hydroxylated wurtzite ZnO(0001), with 5.6 bridging OH per nm², surface Zn atom (bonded to 3 O, and to N of the adsorbate; 1.1 Å below the adsorbate-free surface's top heavy atom) beside the adsorbed product of the step O-Sn(iPr)(NMe2)2* + H2O → O-Sn(iPr)(NMe2)(OH)* + HNMe2 (earlier: Sn(iPr)(NMe2)3 binds at O-H and loses NMe2 as HNMe2), coverage 0.92 per nm² by PBEsol ΔSCF on r2SCAN+rVV10 geometries (remark: its lab check passed, but had no case like this; the slab has an unscreened polarization field; the slab's own field lowers the top's lines by roughly 0.2 eV against the substrate's; its calibration, in a metal, may not carry over; the product may have lower forms) => Zn 2p3/2 BE (vs. E_vac of the adsorbate-free surface, one-point calibration to experiment) 1024.30 eV